{"formula": "Mo(s) formation from MoBr₄(g) and 4 SiH(CH₃)₃(g) with 4 SiBr(CH₃)₃(g) and 2 H₂(g) as by-products", "xc": "rev-vdW-DF2", "remark": "this method missed its lab check, putting depositions too far uphill", "electronic energy of reaction [eV]": -3.17, "Gibbs free energy change at 200 °C for gaseous reactants and products each at 1 bar [eV]": -3.48, "Gibbs free energy change at 300 °C for gaseous reactants and products each at 1 bar [eV]": -3.53, "Gibbs free energy change at 400 °C for gaseous reactants and products each at 1 bar [eV]": -3.59}